DFT results

Task: estimate the an optimally tuned hybrid (PBE-based) result for Rb3SbS3 [P213].
Answer: optimally tuned short-range exact-exchange fraction 33.0 % and Wannier spread Ω of the orbital used for tuning 3.98 Å²

Task: estimate the r²SCAN+rVV10 result for TiTa4C5 [C2/m].
Answer: mass per unit volume 12.70 g/cc, ΔE vs. competing phases -15 meV per atom, E_coh per atom 8.50 eV atom⁻¹ and total DOS at the Fermi energy 0.25 per eV per atom

Q: What does DFT-r2SCAN give for Cu2AlBS4 [I-4]?
A: The calculated direct band gap is 2.15 eV.

Q: What does r²SCAN+U give for barium gallate [Ama2]?
A: The magnetic moment is 0.00 μ_B/atom.

Task: estimate the DFT-r2SCAN result for Ni2PtH5 [I-4m2].
Answer: V/N 6.7 Å³/atom

Q: What does DFT-PBE give for YCo4Ga [Cmmm]?
A: The V/N is 14.4 Å³/atom.

Q: What does DFT-r2SCAN give for pyrite-type palladium diarsenide?
A: The mass per unit volume is 7.77 g/cc, the ΔE vs. competing phases is -97 meV per atom, the E_coh per atom is 3.63 eV atom⁻¹ and the total DOS at the Fermi energy is 0.15 per eV per atom.
As measured, PdAs2 (Pa-3) has a density of 7.935 g/cm³ (pyrite, 298 K).

Q: What does DFT-r2SCAN give for orthorhombic lanthanum dititanate [Cmc21]?
A: The magnetic moment is 0.00 μ_B/atom.

Task: estimate the DFT-r2SCAN result for NaAg2F6 [P1].
Answer: maximum on-site magnetic moment 0.27 μB, μ_0M_s 0.03 T, magnitude of the spin polarisation of the Fermi-level density of states 17 % and magnetic energy difference ΔE = E_other − EFM (lowest-energy other order) 9 meV per magnetic atom

Q: What does DFT-r2SCAN give for KNi3P2 [P63/mmc]?
A: The mass per unit volume is 4.82 g/cc, the ΔE vs. competing phases is 48 meV per atom, the E_coh per atom is 4.10 eV atom⁻¹ and the total DOS at the Fermi energy is 0.31 per eV per atom.

Q: What does r²SCAN+U give for spinel LiCrGeO4 [Imma]?
A: The mass per unit volume is 4.68 g/cc and the ΔE vs. competing phases is -35 meV per atom.
Experiment gives LiCrGeO4 (spinel, Fd-3m) a density of 4.72 g/cm³ (X-ray density).

Task: estimate the DFT-r2SCAN result for Mn2Ni2IrGa5 [P4/mmm].
Answer: maximum on-site magnetic moment 3.31 μB, μ_0M_s 0.00 T, magnitude of the spin polarisation of the Fermi-level density of states 0.0 % and magnetic energy difference ΔE = E_other − EFM (lowest-energy other order) -2 meV per magnetic atom